A defect pair of a Ca-for-Hf substitution and a Zr-for-Hf substitution (Ca_Hf–Zr_Hf) in monoclinic hafnium dioxide (charge -2, atom: O with 1 Zr at 1.96 Å, 1 Hf at 2.05 Å and 1 Ca at 2.21 Å, 2.0 Å from the defect) was studied in DFT (r2SCAN), where its Bader charge of O (ground state) equals -1.28 e and its change in the Bader charge of O (from the perfect crystal) equals 0.01 e.
Hf on Si's site next to interstitial Cu in alpha-quartz SiO2 [P3221] (charge +1, atom: O with 1 Si at 1.63 Å, 1 Hf at 1.97 Å and 1 Cu at 2.05 Å, 2.0 Å from the defect) was studied in DFT (r2SCAN), where its Bader charge of O (ground state) equals -1.44 e and its change in the Bader charge of O (from the perfect crystal) equals 0.19 e.